pyrite-type RhSe2 (Pa-3) was studied in r2SCAN0, where its calculated energy band gap equals 0.00 eV. In the lab, RhSe2 (phase not stated) shows an optical gap of 0.6 eV (298 K).
Within PBEsol-1/2, Bi3(TeO6)(BO3) (No. 173) (on the r2SCAN structure) is found to have a calculated energy band gap of 4.24 eV.